Computed values

We ran r²SCAN on Ti3Co4In [P4/mmm] and found that its average net Bader charge per Ti atom is 1.35 e, its average net Bader charge per Co atom is -1.01 e and its average net Bader charge per In atom is -0.02 e.
When BaBi2Zr2 [I4/mmm, No. 139] is calculated with r2SCAN+rVV10, the average net Bader charge per Ba atom is 1.28 e, the average net Bader charge per Zr atom is 0.89 e and the average net Bader charge per Bi atom is -1.53 e.
When CeCsCuI6 [C2, No. 5] is calculated with r2SCAN+rVV10, the average net Bader charge per Cs atom is 0.84 e, the average net Bader charge per Ce atom is 1.85 e, the average net Bader charge per Cu atom is 0.41 e and the average net Bader charge per I atom is -0.52 e.
When As2Ni4Yb [P42/mnm, No. 136] is calculated with r²SCAN, the average net Bader charge per Yb atom is 1.45 e, the average net Bader charge per Ni atom is -0.03 e and the average net Bader charge per As atom is -0.66 e.
We ran r2SCAN+U on KUWO6 [Imma] and found that its average net Bader charge per K atom is 0.93 e, its average net Bader charge per U atom is 2.90 e, its average net Bader charge per W atom is 3.28 e and its average net Bader charge per O atom is -1.18 e.
We ran r²SCAN on SrCaZn2In2 [P-3m1] and found that its average net Bader charge per Sr atom is 1.37 e, its average net Bader charge per Ca atom is 1.32 e, its average net Bader charge per Zn atom is -0.57 e and its average net Bader charge per In atom is -0.78 e.
We ran r²SCAN on CoMgZn12 [C2/m, No. 12] and found that its average net Bader charge per Mg atom is 1.56 e, its average net Bader charge per Co atom is -0.66 e and its average net Bader charge per Zn atom is -0.07 e.
We ran r2SCAN+rVV10 on BiGeTe3 [C2/m, No. 12] and found that its average net Bader charge per Bi atom is 0.76 e, its average net Bader charge per Ge atom is 0.44 e and its average net Bader charge per Te atom is -0.40 e.
We ran r2SCAN+rVV10 on C3H15Cl3MnNO3P [P21, No. 4] and found that its average net Bader charge per Cl atom is -0.76 e.
When AgPbBr4 [P21/c] is calculated with r2SCAN+rVV10, the average net Bader charge per Ag atom is 0.66 e, the average net Bader charge per Pb atom is 1.22 e and the average net Bader charge per Br atom is -0.47 e.
We ran r²SCAN on calcium indate (CaIn2O4) [Pnma, No. 62] and found that its average net Bader charge per Ca atom is 1.59 e, its average net Bader charge per In atom is 1.91 e and its average net Bader charge per O atom is -1.36 e.
When ordered HgTe0.25Se0.5S0.25 [I-42m, No. 121] is calculated with r2SCAN+rVV10, the average net Bader charge per Hg atom is 0.40 e, the average net Bader charge per Te atom is -0.15 e, the average net Bader charge per Se atom is -0.44 e and the average net Bader charge per S atom is -0.58 e.